r2SCAN+rVV10 predicts that Ga2GeSe (space group I-42d, no. 122) has a theoretical density of 5.15 g/cm3, a signed distance to the hull of all other phases (positive above) of -2 meV per atom and a cohesive energy of 3.54 eV/atom.
r2SCAN+D4 gives S2Sb4Se (space group R-3m, no. 166) a theoretical density of 5.49 g/cm3, a signed distance to the hull of all other phases (positive above) of 72 meV per atom and a density of states at the Fermi level of 0.03 per eV per atom.
r2SCAN predicts that AgCr2Se4 (space group Fd-3m) has a theoretical density of 5.77 g/cm3, a signed distance to the hull of all other phases (positive above) of -22 meV per atom, a cohesive energy of 3.50 eV/atom and a density of states at the Fermi level of 0.39 per eV per atom.
r2SCAN predicts that AsSc4Se2 (space group Cmcm, no. 63) has a theoretical density of 4.67 g/cm3, a signed distance to the hull of all other phases (positive above) of 86 meV per atom, a cohesive energy of 4.88 eV/atom and a density of states at the Fermi level of 0.67 per eV per atom.
r2SCAN+rVV10 predicts that F12Hg4K3 (space group Im-3, no. 204) has a theoretical density of 5.66 g/cm3, a signed distance to the hull of all other phases (positive above) of 31 meV per atom, a cohesive energy of 2.88 eV/atom and a density of states at the Fermi level of 0.29 per eV per atom.
r2SCAN predicts that ScZrNi2Sn2 (space group R3m) has a theoretical density of 7.09 g/cm3, a signed distance to the hull of all other phases (positive above) of 9 meV per atom, a cohesive energy of 4.95 eV/atom and a density of states at the Fermi level of 0.59 per eV per atom.
r2SCAN predicts that Ca2Pt8Si (space group Amm2, no. 38) has a theoretical density of 13.88 g/cm3, a signed distance to the hull of all other phases (positive above) of 32 meV per atom, a cohesive energy of 5.71 eV/atom and a density of states at the Fermi level of 0.43 per eV per atom.
r2SCAN+U predicts that GaGe2LiO6 (space group C2/c, no. 15) has a theoretical density of 5.00 g/cm3 and a signed distance to the hull of all other phases (positive above) of 25 meV per atom.
r2SCAN+rVV10 gives As4CaCdGe2 (space group I-4, no. 82) a theoretical density of 4.79 g/cm3, a signed distance to the hull of all other phases (positive above) of 136 meV per atom and a cohesive energy of 3.29 eV/atom.
When TiC (Fm-3m) is measured, the density is 4.93 g/cm³ (fcc) and the cohesive energy is 7.33 eV per atom (NaCl type). r2SCAN+rVV10 predicts that rock-salt TiC (space group Fm-3m) has a theoretical density of 4.93 g/cm3, a signed distance to the hull of all other phases (positive above) of -54 meV per atom, a cohesive energy of 7.33 eV/atom and a density of states at the Fermi level of 0.12 per eV per atom.
r2SCAN gives spinel CdSc2Se4 a theoretical density of 4.80 g/cm3, a signed distance to the hull of all other phases (positive above) of -4 meV per atom and a cohesive energy of 4.38 eV/atom.
r2SCAN+rVV10 predicts that Cs2CuNbTe4 (space group Fddd, no. 70) (no spin) has a theoretical density of 4.99 g/cm3 and a cohesive energy of 3.63 eV/atom.
r2SCAN gives Sc3Ni4Ge4 (space group Immm) a theoretical density of 6.68 g/cm3, a signed distance to the hull of all other phases (positive above) of -22 meV per atom, a cohesive energy of 4.97 eV/atom and a density of states at the Fermi level of 0.46 per eV per atom.
r2SCAN gives Ba3In3N5 (space group C2/c) a theoretical density of 6.18 g/cm3, a signed distance to the hull of all other phases (positive above) of 209 meV per atom and a cohesive energy of 3.77 eV/atom.
r2SCAN+rVV10 predicts that wolframite-type O4ScTa (space group P2/c, no. 13) has a theoretical density of 6.95 g/cm3, a signed distance to the hull of all other phases (positive above) of -74 meV per atom and a cohesive energy of 7.52 eV/atom.
r2SCAN+rVV10 predicts that AsCuGa2Te2 (space group I-4m2, no. 119) has a theoretical density of 5.82 g/cm3, a signed distance to the hull of all other phases (positive above) of 17 meV per atom and a cohesive energy of 3.39 eV/atom.
Experiment gives FeTi2S4 (C2/m) a density of 3.95 g/cm³ (heideite). r2SCAN predicts that Cr3S4-type FeTi2S4 (space group C2/m) has a theoretical density of 3.92 g/cm3, a signed distance to the hull of all other phases (positive above) of 2 meV per atom, a cohesive energy of 5.02 eV/atom and a density of states at the Fermi level of 0.39 per eV per atom.
r2SCAN predicts that Ag2Al2TeS3 (space group C2) has a theoretical density of 4.40 g/cm3, a signed distance to the hull of all other phases (positive above) of 50 meV per atom and a cohesive energy of 3.77 eV/atom.
r2SCAN+rVV10 gives MgSiAsP (space group Cc) a theoretical density of 3.00 g/cm3, a signed distance to the hull of all other phases (positive above) of 2 meV per atom and a cohesive energy of 3.77 eV/atom.
In experiments on Ag2HgGeS4 (orthorhombic), the density is 5.629 g/cm³ (X-ray density). r2SCAN+rVV10 gives wurtz-stannite Ag2HgGeS4 (space group Pmn21) a theoretical density of 5.64 g/cm3, a signed distance to the hull of all other phases (positive above) of -3 meV per atom and a cohesive energy of 3.21 eV/atom.
When Li2Se4SnZn (Pc) is measured, the density is 4.362 g/cm³ (monoclinic, calculated from X-ray cell). r2SCAN+rVV10 predicts that wurtz-kesterite Li2Se4SnZn has a theoretical density of 4.37 g/cm3, a signed distance to the hull of all other phases (positive above) of -15 meV per atom and a cohesive energy of 3.33 eV/atom.
r2SCAN+U+rVV10 predicts that MoO6V3 (space group R3, no. 146) has a theoretical density of 5.44 g/cm3 and a signed distance to the hull of all other phases (positive above) of 14 meV per atom.
r2SCAN+rVV10 gives Chevrel phase CaMo6Se8 a theoretical density of 6.67 g/cm3, a signed distance to the hull of all other phases (positive above) of 13 meV per atom, a cohesive energy of 4.82 eV/atom and a density of states at the Fermi level of 0.52 per eV per atom.
r2SCAN gives perovskite GdMnO3 a theoretical density of 7.46 g/cm3, a signed distance to the hull of all other phases (positive above) of -41 meV per atom and a cohesive energy of 6.13 eV/atom.
r2SCAN+rVV10 gives MoRu3Y2 (space group P63/mmc, no. 194) a theoretical density of 8.91 g/cm3, a signed distance to the hull of all other phases (positive above) of 13 meV per atom, a cohesive energy of 6.06 eV/atom and a density of states at the Fermi level of 0.79 per eV per atom.
r2SCAN+U predicts that CuO3Ta (space group C2/m, no. 12) has a theoretical density of 7.06 g/cm3 and a signed distance to the hull of all other phases (positive above) of 29 meV per atom.
r2SCAN gives Au2InMg3 (space group Pmc21, no. 26) a theoretical density of 8.22 g/cm3, a signed distance to the hull of all other phases (positive above) of 32 meV per atom, a cohesive energy of 2.85 eV/atom and a density of states at the Fermi level of 0.27 per eV per atom.
r2SCAN predicts that BBiO3 (space group P21/c, no. 14) has a theoretical density of 6.77 g/cm3, a signed distance to the hull of all other phases (positive above) of 0 meV per atom and a cohesive energy of 5.38 eV/atom.
r2SCAN gives Mn2Zr (space group P63/mmc, no. 194) a theoretical density of 6.70 g/cm3, a signed distance to the hull of all other phases (positive above) of -65 meV per atom, a cohesive energy of 4.22 eV/atom and a density of states at the Fermi level of 0.49 per eV per atom.
r2SCAN predicts that As2Mg2Sr (space group P-3m1, no. 164) has a theoretical density of 3.79 g/cm3, a signed distance to the hull of all other phases (positive above) of -125 meV per atom and a cohesive energy of 3.35 eV/atom.
r2SCAN predicts that LuMoO4 (space group P-1, no. 2) has a theoretical density of 7.37 g/cm3, a signed distance to the hull of all other phases (positive above) of 70 meV per atom and a cohesive energy of 6.35 eV/atom.
r2SCAN+U+rVV10 predicts that ilmenite-type CuO3V (space group R-3, no. 148) has a theoretical density of 5.42 g/cm3 and a signed distance to the hull of all other phases (positive above) of 4 meV per atom.